Computed values

crystal  symmetry  case  experiment  theory  remark  result
rhombohedral K6NbPSe8  R3, #146  -  -  GGA-PBEsol  -  volume 30.7 Å³ per atom
hexagonal SrPtAs (strontium platinum arsenide)  P63/mmc, #194  uniaxial [1-100] strain of -3.6%  -  GGA-PBE  without LO-TO splitting  top optical phonon 222 cm⁻¹
monoclinic SrFeCu9P4 (strontium iron copper phosphide)  C2/m, #12  -  -  GGA-PBE  -  largest spin moment on one atom 1.250 μB
cubic Mn3GaN (manganese gallium nitride)  Pm-3m, #221  NSP calculation  -  GGA-PBEsol  -  density of states within about 0.4 eV of the Fermi level 1.424 states/eV per atom
MoSTe  -  sheet, +2% uniaxial strain along a shortest lattice vector, other dimensions held  -  Stillinger-Weber (force field)  -  energy relative to the unstrained cell 3.165 meV/atom; uniaxial stress, positive in tension 1.517 N/m
zinc-blende lithium bromide  -  -  LiBr (rock salt, Fm-3m): band gap = 7.6 eV (mostly low-temperature values)  PBE0  -  theoretical smallest direct gap 6.932 eV
Cs2AgSbI6  P4/mmm  at 6 GPa  -  GGA-PBE  -  lattice constant a 5.684 Å; lattice constant c 11.35 Å; density 5.692 g/cm³; mean distance to the nearest neighbour 3.035 Å
monoclinic ZrTi6PtSi8 (zirconium titanium platinum silicide)  Pm, #6  -  -  r²SCAN  -  volume 15.2 Å³ per atom
monoclinic AuAlCl4 (gold aluminum chloride)  C2/m, #12  -  -  PBE+D3(BJ)  -  density 4.396 g/cm³; mean distance to the nearest neighbour 2.397 Å; lattice constant a 11.61 Å; lattice constant b 3.455 Å; lattice constant c 7.052 Å; β of the conventional cell 102.4 °
rhombohedral InAlO3 (indium aluminum oxide)  R3c, #161  +1% biaxial strain parallel to (10-10), zero out-of-plane strain  -  GGA-PBE  -  mean distance to the nearest neighbour 1.959 Å; shortest distance from O to its first shell of neighbours 1.912 Å; longest distance from O to its first shell of neighbours 2.308 Å
rhombohedral K2TaNbO6 (potassium tantalum niobium oxide)  R3m, #160  -  KTa0.5Nb0.5O3 (alloy): band gap = 3.6 eV  GGA-PBE  -  theoretical band gap 2.28 eV
orthorhombic intermetallic FeMnCuNi  Pmmm, #47  at the lattice parameters of FeMnPdNi  -  GGA-PBE  -  mean distance to the nearest neighbour 2.628 Å; mean distance from the Cu site to its 12 nearest neighbours 2.650 Å
tetragonal Li2TiWO6 (lithium titanium tungsten oxide)  P4/m, #83  -  -  r²SCAN  doubtful: it includes the strain energy of another functional's geometry  energy of formation -2.56 eV per atom
orthorhombic AsClGaLi  I212121, #24  (010) in-plane biaxial strain of +1%  -  HSE06@PBE  -  theoretical smallest direct gap 1.909 eV
Nb3CP2  P-3m1  -  -  GGA-PBE  -  density of states within about 0.2 eV of the Fermi level 0.521 states/eV per atom
orthorhombic HfW2TiO8 (hafnium tungsten titanium oxide)  Pmmm, #47  (010) in-plane biaxial strain of -0.8%  -  r²SCAN  -  theoretical band gap 0.00 eV